Computed values

Crystal & Space group & Case & Theory & Result \\
\hline
PtSrAsO$_6$ & P312 & - & r2SCAN & fractional change in magnetic moment per fractional change in volume 0.07; bulk modulus B 106 GPa \\
CuS$_2$O$_6$F$_2$ (copper(II) fluorosulfate) & P-1 & - & r2SCAN+U+rVV10 & distance to the convex hull 0.0 meV/atom; ρ 3.10 g cm⁻³ \\
AlInZnTe$_4$ & I-4 & - & r2SCAN+rVV10 & ab-plane effective electron mass 0.36 m0; m$_e$* along c 0.28 m0 \\
Cu$_2$Eu & Imma & - & r2SCAN & stiffness coefficient c$_{11}$ 107 GPa; stiffness coefficient c$_{12}$ 45.7 GPa; stiffness coefficient c$_{13}$ 56.8 GPa; stiffness coefficient c$_{22}$ 80.7 GPa; stiffness coefficient c$_{23}$ 36.9 GPa; stiffness coefficient c$_{33}$ 91.9 GPa \\
Cu$_2$Pd$_9$V & P4/mmm & - & r2SCAN+SOC & MCA constant 0.13 MJ/m³; E$_{MCA}$ 0.13 meV per magnetic atom \\
Zr$_6$C$_2$O$_3$N & C2/m & - & r2SCAN & formation energy from the elements -2.1 eV per atom \\
Sn$_3$Se$_4$ & R-3m & - & r2SCAN+rVV10 & stiffness coefficient c$_{11}$ 73.4 GPa; stiffness coefficient c$_{12}$ 23.9 GPa; stiffness coefficient c$_{13}$ 28.4 GPa; stiffness coefficient c$_{33}$ 46.4 GPa; stiffness coefficient c$_{44}$ 8.4 GPa; stiffness coefficient c$_{14}$ 0.1 GPa \\
Cr$_6$MgP$_4$ & P-6m2 & - & r2SCAN & magnetic moment per atom 0.0 Bohr magnetons per atom \\
Sn$_2$K$_2$RbCl$_7$ & Imm2 & - & r2SCAN+rVV10 shifted to the HSE06 gap & index of refraction along a at a wavelength of 589 nm 2.09; refractive index n$_b$ at 589 nm 1.96; index of refraction for c-polarized light (589 nm) 1.82 \\
Ru4Rh7Pt & P-1 & - & r2SCAN & volume per atom 14 Å^3/atom \\
Zn$_5$PdSc$_6$ & Cmmm & - & r2SCAN & resistivity–mean free path product along the worst axis 21.6 ×10⁻¹⁶ Ω m² \\
LaRh6GeSi3 & P-6m2 & - & r2SCAN & stiffness coefficient c$_{11}$ 319 GPa; stiffness coefficient c$_{12}$ 130 GPa; stiffness coefficient c$_{13}$ 161 GPa; stiffness coefficient c$_{33}$ 295 GPa; stiffness coefficient c$_{44}$ 97.6 GPa \\
Ga$_3$InBa$_3$ & C2/m & - & r2SCAN & mean net atomic charge of Ba from Bader analysis 1.11 e; mean net atomic charge of In from Bader analysis -0.51 e; mean net atomic charge of Ga from Bader analysis -0.94 e \\
V$_3$TiLi$_3$O$_8$ & C2/m & - & r2SCAN+U & formation energy from the elements -2.6 eV per atom \\
Bi$_2$Ca$_5$As$_2$ & Cmce & - & r2SCAN+rVV10 & electron occupation of the 4p subshell per arsenic atom 4.9; arsenic 4p band centre (filled states only, Fermi level at zero) -1.66 eV \\
Ti5Ta2Al2 & C2/m & - & r2SCAN & resistivity–mean free path product along the worst axis 40.7 ×10⁻¹⁶ Ω m² \\
ZrGeTe$_3$Se & Cmc2$_1$ & - & r2SCAN+rVV10 & density-of-states mass m$_d$* for holes 0.82 m0; 300 K effective density of valence-band states N$_V$ 1.9e+19 per cm³; energy separation between the two highest valence bands 0.00 eV \\
Cu$_2$EuGe$_2$ & I4/mmm & 151Eu Mössbauer parameters & r2SCAN & isomer shift at Eu nuclei (EuF$_3$ standard) -8.6 mm/s; quadrupolar coupling constant at the Eu nucleus 3.19 mm/s; Eu-site V$_{zz}$ 2.54 ×10²¹ V/m²; (V$_{xx}$ − V$_{yy}$)/V$_{zz}$ at the Eu site 0.22 \\
Cu$_5$Ni$_6$Si & Cmmm & - & r2SCAN & R(450 nm) 53 %; R(550 nm) 60 %; R(633 nm) 64 %; R(650 nm) 65 % \\
VInRbBr$_6$ & P-31c & - & HSE06 & theoretical minimum direct band gap 2.62 eV \\
Ti12Sb3Te & Pmmm & - & r2SCAN & mean net atomic charge of Ti from Bader analysis 0.59 e; mean net atomic charge of Sb from Bader analysis -1.80 e; mean net atomic charge of Te from Bader analysis -1.66 e \\
LiO$_2$ (lithium superoxide) & P2$_1$/c & - & r2SCAN & fractional change in magnetic moment per fractional change in volume 0.07; bulk modulus B 27.8 GPa \\
In$_2$AuZr$_3$ & P4/mmm & - & r2SCAN & stiffness coefficient c$_{11}$ 159 GPa; stiffness coefficient c$_{12}$ 79.9 GPa; stiffness coefficient c$_{13}$ 90.9 GPa; stiffness coefficient c$_{33}$ 159 GPa; stiffness coefficient c$_{44}$ 81.8 GPa; stiffness coefficient c$_{66}$ 40.2 GPa \\
Ir$_9$FeCr$_2$ & P4/mmm & - & r2SCAN & resistivity–mean free path product along the worst axis 12.9 ×10⁻¹⁶ Ω m²; current spin polarisation P 7 % \\
Fr2AsCl5 & I4mm & - & r2SCAN+rVV10 & theoretical minimum direct band gap 3.59 eV; theoretical energy gap including spin-orbit interaction 3.33 eV; theoretical E$_g$^dir (with SOC) 3.58 eV \\
C$_8$H$_8$BrNO$_4$S & P-1 & - & r2SCAN+rVV10 & distance to the convex hull 256 meV/atom; atomization energy per atom 4.76 eV per atom; ρ 2.04 g cm⁻³ \\
CrAg$_2$Rb$_3$F$_9$ & P-3m1 & - & r2SCAN+U & resistivity–mean free path product along the worst axis 309 ×10⁻¹⁶ Ω m²; current spin polarisation P -100 % \\
Y5ScAu6 & Immm & - & r2SCAN & imaginary part of the interband dielectric function at 0.5 eV 65; imaginary part of the interband dielectric function at 0.75 eV 48; imaginary part of the interband dielectric function at 1 eV 25; imaginary part of the interband dielectric function at 1.25 eV 11; imaginary part of the interband dielectric function at 1.5 eV 6.8; imaginary part of the interband dielectric function at 2 eV 6.7 \\
MgCo6As3P & P-6m2 & - & r2SCAN & maximum spin moment within an atomic sphere 0.91 Bohr magnetons \\
Pd$_4$ZrCa$_3$ & P4/mmm & - & r2SCAN & formation energy from the elements -0.7 eV per atom \\
SnMn$_2$K$_3$Cl$_9$ & P-3m1 & - & r2SCAN+U+rVV10 & electron effective mass 1.20 m0 \\
InAuSb & P3m1 & - & r2SCAN+rVV10 & volume per atom 24 Å^3/atom \\